Computed values

| crystal | symmetry | system | functional | remark | result | experiment |
|---|---|---|---|---|---|---|
| Fe3GaRh2O9 | No. 167 | - | r2SCAN+U | the magnetic order is undecided | net spin moment 0.3 μB per atom | - |
| Mg2Si3Te6S2 | C2 | - | r2SCAN+rVV10 | - | density 3.65 g/cc; E_compound − E_competing phases 111 meV per atom; atomization energy per atom 3.47 eV atom⁻¹ | - |
| LaAu3C3 | No. 156 | - | r2SCAN | - | net spin moment 0.0 μB per atom | - |
| caesium telluride (Cs2Te) | No. 194 | - | HSE06 | - | computed min. direct gap 2.67 eV | Cs2Te (Pnma): band gap = 3.3 eV |
| Nb2MoO6 | No. 193 | - | r2SCAN | - | net spin moment 0.4 μB per atom | - |
| 3C-SiC | F-43m | - | derived from diffusion Monte Carlo on cohesion (with LDA's fixed nodes) and from the RPA on formation and cohesion (on r2SCAN's orbitals) | - | RPA underbinding in the cohesive energy 0.33 eV atom⁻¹ | - |
| SnW2Se6 | No. 7 | - | r2SCAN+rVV10 | - | formation energy -0.4 eV atom⁻¹ | - |
| TiGeO2 | No. 10 | - | r2SCAN+U | - | net spin moment 0.0 μB per atom | - |
| LaSbS | P21/m | (110) surface | r2SCAN+rVV10 | - | work function φ 3.9 eV | - |
| Ag2Ta2Se5 | No. 11 | - | r2SCAN+rVV10 | - | maximum local magnetic moment 0.39 μ_B; magnetization 0.00 T; energetic preference for ferromagnetism over the lowest-lying alternative ordering -32 meV per magnetic atom | - |
| Bi4O5S | No. 2 | - | r2SCAN+rVV10 | - | formation energy -1.2 eV atom⁻¹ | - |
| ScNbMn4 | R3m | - | r2SCAN+rVV10 | - | density 6.47 g/cc; E_compound − E_competing phases 58 meV per atom; atomization energy per atom 4.18 eV atom⁻¹; N(E_F) 0.72 per eV per atom | - |
| iron dinitride (FeN2) | No. 205 | - | r2SCAN | - | formation energy 0.3 eV atom⁻¹ | - |
| LuVRu4Sn2 | No. 123 | - | r2SCAN | - | formation energy -0.4 eV atom⁻¹ | - |
| Ag2In2Te3S | C2 | - | a photovoltaic cell's simulation (drift-diffusion, with HSE06's gap and AMSET on r2SCAN's bands) | - | solar-to-electric conversion efficiency 11.8 %; fill factor under solar illumination 67 %; short-circuit current per unit incident power under solar illumination 444 mA/W; V_oc under sunlight 0.40 V | - |
| gold (Au) | No. 225 | (331) surface | r2SCAN | - | E_surf 1.0 J m-2 | Au (Fm-3m): mean surface energy = 1.35 J/m² |
| Tl2ZnSnTe4 | No. 121 | - | G0W0 with spin-orbit coupling | - | computed VBM–CBM gap 0.9 eV | - |
| V8WGe | No. 88 | (001) surface | r2SCAN | - | E_surf 2.7 J m-2 | - |
| Pd5Ag2Si3 | No. 6 | - | r2SCAN | - | atomic volume 15 Å^3/atom | - |
| FePd2Al3 | No. 164 | double counting: fixed, bands: r2scan, kelvin: 600 | r2SCAN+DMFT at 600 K with a fixed double counting, paramagnetic | - | DMFT-calculated electronic gap of the paramagnet 0.0 eV; maximum persistent local magnetic moment along one axis in the paramagnetic state (DMFT) 1.04 μ_B; largest DMFT instantaneous on-site magnetic moment (z component) 1.81 μ_B | - |
| ScGeO2(BO3) | P-1 | - | r2SCAN | - | formation energy -2.6 eV atom⁻¹ | - |
| Ni4Pd5Cu | No. 123 | - | LDA | the magnetic order is undecided | net spin moment 0.4 μB per atom | - |
| GaRuO4 | I41md | - | r2SCANh | - | atomic volume 10 Å^3/atom | - |
| CuFeSe2 | I-42d | (100) surface | r2SCAN | - | ionization potential 5.8 eV | - |